Simulation summary

HSE06@PBE predicts that AlB3N3P in #25 has a calculated energy band gap of 2.29 eV.